Calculated properties

* midpoint geometry between the AbA-BcB and AbA-CaC stacking orders of R-type bilayer WS2, out-of-plane pressure of 8 GPa, stacking labeled bottom to top, anions in uppercase: HSE06-D3(BJ) on r2SCAN+rVV10 geometries (remark: not checked against measurements; sensitive to the layer spacing, which this method didn't relax) relative stacking enthalpy (AbA BcB set to zero) 70.78 meV per unit cell